Computed values

Formula; System; Theory; Q_B(Fe) [e]; r_min(Fe–C) [Å]
single Fe atom on freestanding graphene with a four-atom vacancy (one C atom and its three neighbours missing); at its adsorption site; r2SCAN+rVV10; 0.97; 1.84